With MS1, we obtain for a neutral Na vacancy in Rb2NaAsF6 in Fm-3m, no. 225 (supercell size: 40 atoms, reference: pure elements) (remark: doubtful: it includes the strain energy of another functional's geometry) an energy of formation of 4.35 eV.

With r2SCAN+D3(BJ)-ATM, we obtain for a neutral Nb vacancy (site 6 of 7) in Nb13W3 in Amm2, no. 38 (niobium-rich, 32 atoms/cell) (remark: doubtful: it includes the strain energy of another functional's geometry) an energy of formation of 3.23 eV.

Calculations on a neutral Y vacancy in YScB4 in P6/mmm, no. 191 (supercell size: 24 atoms, reference: pure elements) with LDA (remark: doubtful: it includes the strain energy of another functional's geometry) yield an energy of formation of 4.86 eV.

Calculations on a neutral Ni vacancy (next to 4 Fe, 6 Ni and 2 Pt) in Fe3Pt2Ni7 in P4/mmm, no. 123 (supercell size: 48 atoms, reference: pure elements) with PET-OMat-S (machine-learned potential) yield an energy of formation of 1.70 eV.